Calculated properties

PET-OMat-S (machine-learned potential) run on PtCu [C2], -1.2% biaxial strain in the (100) plane finished: volume = 13.7 Å³/atom
r2SCAN+D3(BJ)-ATM run on Ta2MoWSi2C6 [Cm], ε_biax = +1.2% in the (001) plane finished: density of states within about 0.4 eV of the Fermi level = 0.380 states/eV per atom, energy relative to the unstrained cell = 4.148 meV/atom, mean in-plane stress, positive in tension = 4.444 GPa
r2SCAN run on WMo3P6Sb2 [Cm] finished: formation energy = -0.30 eV/atom
r2SCAN+D3(BJ) run on Mg4S2I3Br [Cm], using the Mg4Se2I3Br cell parameters finished: bulk modulus = 18 GPa
PET-OMat-S (machine-learned potential) run on ScIrAl [P-62m] (remark: doubtful: it relaxed to a cell whose proportions differ from the given one's by over 8%) finished: formation energy = -0.93 eV/atom
GAM run on MoWB4 [R-3m], R-3m order with 14% unlike pairs finished: formation energy = -0.55 eV/atom
r2SCAN run on AlGaSnBi2 [P4/nmm] finished: density of states within about 0.4 eV of the Fermi level = 0.498 states/eV per atom
WC run on Hf2OBr5 [I4/mmm] finished: formation energy = -1.83 eV/atom